compound & symmetry & case & theory & remark & result \\
\hline
Cs2LiInCl6 & Fm-3m & - & PBE & - & lowest Γ-point phonon frequency excluding acoustic modes (imaginary reported as negative) 48.04 cm⁻¹ \\
SrZn5 & P6/mmm, No. 191 & - & r2SCAN & doubtful: it includes the strain energy of another functional's geometry & formation energy -0.23 eV atom⁻¹ \\
Sc4Ir7Co & C2/m & +2.4% uniaxial strain along [001] & MACE-MPA-0 (machine-learned potential) & - & strain energy 6.148 meV per atom; uniaxial stress σ (positive in tension) 4.955 GPa \\
Mg3Zn5O8 & P3m1, No. 156 & P3m1 configuration, 38% heteroatomic pairs & HSE03 & doubtful: it includes the strain energy of another functional's geometry & relative energy taking the P3m1 atomic ordering with 25% unlike-species pairs as zero -1.873 meV per atom \\
Zn6S5Se & P-4m2 & +4.5% uniaxial strain along [110] & PET-OMat-S (machine-learned potential) & - & strain energy 7.806 meV per atom; uniaxial stress σ (positive in tension) 2.733 GPa \\
CdZn2Te3 & C2221, No. 20 & - & revPBE+D3 & without LO-TO splitting & highest optical phonon frequency at Γ 196 cm⁻¹ \\
YPdIn & F-43m, No. 216 & - & PBE & - & lowest Γ-point phonon frequency excluding acoustic modes (imaginary reported as negative) 108.1 cm⁻¹ \\
KGaSe2 & I-42d, No. 122 & - & PBEsol & - & ρ_calc 3.905 g/cc; nearest-neighbor distance averaged over all atoms 2.620 Å; cell parameter a 7.258 Å; lattice parameter c 8.613 Å; average nearest-neighbor distance at the 4-coordinate K site 3.238 Å \\